Simulation summary

According to r2SCAN, Ag6PtF12 (R-3) has a cell volume per atom of 15 Å^3/atom. At the PBEsol level, La2ThV2N6 (I4/mmm) shows a formation enthalpy of -1.5 eV per atom.